Computed values

When the (100) surface of Ag2NiSn (space group P4/nmm) (4.2 Å film) is calculated with DFT-PBEsol, the mean nearest-neighbor separation is 2.612 angstrom, the slab thickness between the outermost nuclei is 2.356 angstrom and the minimum atomic pair distance r<sub>min</sub> is 2.524 angstrom.
We ran r2SCAN+rVV10 on a sheet of HfZr2TiSe8 (space group P2/m) (1 layer) and found that its calculated band gap is 0.43 eV.
When monoclinic Cd<sub>3</sub>ZnSeSTe<sub>2</sub> (space group No. 8) is calculated with DFT-r2SCAN, the Hill-averaged shear modulus G<sub>H</sub> is 17.15 GPa, the Hill Young's modulus E<sub>H</sub> is 46.14 GPa, the largest normal-mode wavenumber at the simulation cell's Brillouin-zone center is 252.1 cm⁻¹, the excess enthalpy over a mechanical mixture of Cmm2 Cd<sub>3</sub>ZnSe<sub>2</sub>Te<sub>2</sub> and Cmm2 Cd<sub>3</sub>ZnS<sub>2</sub>Te<sub>2</sub> is 0.882 meV/atom, the VRH Poisson's ratio is 0.345 and the longitudinal wave velocity of the polycrystalline aggregate is 3.647 km/s.
We ran PET-OMAD-S (machine-learned potential) on monoclinic Ta<sub>5</sub>Nb (space group No. 10) and found that its Hill-averaged shear modulus G<sub>H</sub> is 26.43 GPa, its Hill Young's modulus E<sub>H</sub> is 75.41 GPa, its VRH Poisson's ratio is 0.427, its longitudinal wave velocity of the polycrystalline aggregate is 3.636 km/s, its polycrystalline transverse sound velocity is 1.300 km/s and its Debye temperature from elastic wave velocities is 168.9 K.